Simulation summary

tetragonal HfO2(100) surface, 9.0-Å-thick slab
functional: PW91
remark: doubtful: it includes the strain energy of another functional's geometry
surface energy: 1.45 J/m²

MnSb2Se4 (space group P-1, No. 2), neutral selenium-site vacancy (site 4 of 4), calculated in a cell of 28 atoms
functional: rVV10
remark: not the ground state
density of states within about 0.4 eV of the Fermi level: 0.222 states/eV per atom
net spin moment of the cell: 19.59 μB
largest spin moment on one atom: 4.174 μB